First-principles data

We ran ωB97X-D3(BJ) on the transition state for the gas-phase ligand-exchange reaction TiI₄ + SiH₂Cl₂ → TiClI₃ + SiH₂ClI (via the spin-singlet route) and found that its Ti-I distance (breaking bond) is 2.67 Å, its MBO(Ti–I) for the breaking bond is 0.85, its Si-Cl distance (breaking bond) is 2.27 Å, its MBO(Si–Cl) for the breaking bond is 0.70, its forming Ti–Cl bond length is 2.48 Å and its Mayer bond order (MBO) of the Ti–Cl bond being formed is 0.59.
We ran ωB97X-D3(BJ) on the product complex for the gas-phase ligand-exchange reaction TiI₄ + Al(C₂H₅)₃ → Ti(C₂H₅)I₃ + Al(C₂H₅)₂I (spin-zero state) and found that its Ti–I distance (bond broken in the reaction) is 2.80 Å, its Mayer bond index of the Ti-I bond that the reaction cleaves is 0.66, its Al–C distance (bond broken in the reaction) is 5.09 Å, its Mayer bond index of the Al-C bond that the reaction cleaves is 0.00, its d(Ti–C) for the bond formed by the reaction is 2.03 Å and its Mayer bond order (MBO) of the Ti–C bond created during the reaction is 1.17.
We ran ωB97X-D3(BJ) on the transition state for the gas-phase protolysis reaction TiI₄ + HCOOH → Ti(HCOO)I₃ + HI (via the spin-singlet route) and found that its Ti-I distance (breaking bond) is 2.97 Å, its MBO(Ti–I) for the breaking bond is 0.48, its H-O distance (breaking bond) is 1.59 Å, its MBO(H–O) for the breaking bond is 0.15, its forming Ti–O bond length is 1.85 Å and its Mayer bond order (MBO) of the Ti–O bond being formed is 0.75.
When the bimolecular gas-phase exchange TiI₄ + SiCl₄ → TiClI₃ + SiCl₃I is calculated with ωB97X-D3(BJ), the d(Ti-I) for the reacting bond of reactant 1 is 2.49 Å, the Ti–I Mayer bond order in the first reactant (reacting bond) is 1.33, the Hirshfeld stockholder charge of the first reactant's titanium atom is 0.17 e, the second reactant's reacting Si–Cl bond length is 2.02 Å, the Mayer bond order (MBO) of the reactive Si–Cl bond in the second reactant is 1.25 and the net atomic charge of Si in the second reactant from Hirshfeld analysis is 0.34 e.
We ran ωB97X-D3(BJ) on gaseous TiI⁻ (triplet, anion of: titanium monoiodide) and found that its Ti–I separation is 2.748 Å.
We ran ωB97X-D3(BJ) on gaseous TiI4 (name: titanium tetraiodide) and found that its center-to-ligand Ti-I separation is 2.489 Å, its smallest angle subtended at titanium by two bonded iodine atoms is 109 deg and its ∠(I–Ti–I)_max is 110 deg.
When TiCl<sub>4</sub> + HI → TiCl<sub>3</sub>I + HCl (gas-phase protonolysis) is calculated with ωB97X-D3(BJ), the r_Ti–I (new bond in product 1) is 2.50 Å, the Mayer bond order of the new Ti-I bond in the first product is 1.30, the partial atomic charge (Hirshfeld) on Ti in product 1 is 0.36 e, the H–Cl internuclear separation for the new bond in the second-listed product is 1.28 Å and the Mayer bond order of the new H-Cl bond in the second product is 0.99.